Computed values

* ordered CuIn0.5Ga0.5O2 (#187), +0.75% uniaxial strain along [0001]: DFT (PBE) energy relative to the unstrained cell 0.640 meV/atom, uniaxial stress, positive in tension 2.213 GPa
* CoPtGeSi (Pm), -0.75% biaxial strain in the (001) plane: PET-OMat-S (machine-learned potential) energy relative to the unstrained cell 1.391 meV/atom, mean in-plane stress, positive in tension -2.102 GPa
* 24R-ZnS (#160), +2% uniaxial strain along [0001], other dimensions held: CHGNet 0.3.0+D3(BJ) (machine-learned potential) energy relative to the unstrained cell 3.214 meV/atom, uniaxial stress, positive in tension 2.430 GPa
* TaSi5C6 (#156), +3% biaxial strain in the (0001) plane, other dimensions held: PET-OMat-S (machine-learned potential) energy relative to the unstrained cell 30.25 meV/atom, mean in-plane stress, positive in tension 13.47 GPa
* YAlO3 (#167), +1.5% biaxial strain in the (0001) plane: DFT (PBE) energy relative to the unstrained cell 6.394 meV/atom, mean in-plane stress, positive in tension 6.762 GPa
* RuAgO3 (#227), +1% uniaxial strain along [111]: PET-OMAD-S (machine-learned potential) energy relative to the unstrained cell 0.725 meV/atom, uniaxial stress, positive in tension 1.886 GPa
* rock-salt LaAs, +1% uniaxial strain along [111], other dimensions held: DFT (PBEsol) energy relative to the unstrained cell 0.928 meV/atom, uniaxial stress, positive in tension 1.087 GPa
* HfZrSi4 (Pmma), +1% biaxial strain in the (010) plane: PET-OMAD-S (machine-learned potential) energy relative to the unstrained cell 2.153 meV/atom, mean in-plane stress, positive in tension 2.146 GPa
* PtPdNi2Ge4 (#6), -2% biaxial strain in the (001) plane: r2SCAN meta-GGA energy relative to the unstrained cell 9.375 meV/atom, mean in-plane stress, positive in tension -4.871 GPa
* SD-Li2PNO2, +3% biaxial strain in the (010) plane, other dimensions held: revPBE+D3(BJ) energy relative to the unstrained cell 11.93 meV/atom, mean in-plane stress, positive in tension 6.324 GPa
* MgZn4CdO6 (#156), +1.6% biaxial strain in the (0001) plane: PET-OMAD-S+D3(BJ) (machine-learned potential) energy relative to the unstrained cell 3.329 meV/atom, mean in-plane stress, positive in tension 2.645 GPa
* SnSi7 (Pm), -1.5% biaxial strain in the (001) plane: PET-MAD-S 1.6 (machine-learned potential) energy relative to the unstrained cell 4.180 meV/atom, mean in-plane stress, positive in tension -2.089 GPa
* RhCo (#166), +1.6% uniaxial strain along [0001], other dimensions held: DFT (PBEsol) (remark: doubtful) energy relative to the unstrained cell 3.769 meV/atom
* GeBiSbTe4 (#160), +2.4% uniaxial strain along [1-100], other dimensions held: rev-vdW-DF2 energy relative to the unstrained cell 3.944 meV/atom, uniaxial stress, positive in tension 1.656 GPa
* Si3Ge2Sn (#44), +1.2% biaxial strain in the (001) plane: PET-OMAD-S (machine-learned potential) energy relative to the unstrained cell 2.041 meV/atom, mean in-plane stress, positive in tension 1.166 GPa
* ScVZn2 (#123), +1.2% shear strain between [100] and [001]: MACE-MPA-0 (machine-learned potential) energy relative to the unstrained cell 0.509 meV/atom, shear stress 0.834 GPa